bare Ru(0001) surface, reaction HfCp(NMe2)3 → C11H22HfN3* + H* (by C-H scission; HfCp(NMe2)3 = (cyclopentadienyl)tris(dimethylamido)hafnium) at a full inhibitor layer of trimethylamine (bound by NMe3 → C3H8N* + ½ H2; 3.2 per nm²), less one molecule per cell,, 1.57 nm² of surface per supercell / r²SCAN+rVV10 / atoms-in-molecules (AIM) charge of the reacting Ru atom at the transition state 0.05 e / atoms-in-molecules (AIM) charge of the reacting C atom at the transition state 0.26 e / atoms-in-molecules (AIM) charge of the reacting H atom at the transition state -0.08 e